Calculated properties

| formula | theory | remark | forward activation barrier from the adsorbed reactant [eV] |
|---|---|---|---|
| cyclo[C(CH2CH3)CH2CH2CH2CH2]_ads → cyclo[C(CH2CH3)CH2CH2CH2CH]_ads + H_ads at the ruthenium (10-11) surface | r2SCAN+rVV10//rev-vdW-DF2 | the same calculation in rev-vdW-DF2 missed its lab check; the top lies below the separated reactants or products | -0.01 |
| surface reaction Mo(CH3)Cl3_ads → MoCl3_ads + CH3_ads over Mo(110) | rev-vdW-DF2 | this method missed its lab check; a bond is so stretched that an adsorbate may be little more than its pieces; further bonds break past the saddle; the top lies below the separated reactants or products | 0.15 |